{"compound": "a-InGaZnO4 (low density, 4.75 g/cc)", "system": "Zn atom (bonded to 4 O; 3.88 Å from the defect) at an O vacancy (charge +2; the missing O was bonded to 2 In and 1 Ga; nearest metals In at 2.1 Å, In at 2.3 Å, Ga at 2.7 Å, Ga at 3.3 Å and Ga at 3.9 Å)", "method": "r²SCAN", "remark": "not checked against measurements; a learned potential made the glass; without the cell's charged background, about 0.2 eV higher per unit of positive charge; with the core hole its sign may differ", "Zn 1s XPS binding energy shift (initial-state approximation) referenced to the mean of all Zn sites in the defect-free film [eV]": 0.39, "initial-state zinc 1s core-electron binding energy minus that of the same atom without the defect [eV]": -0.02}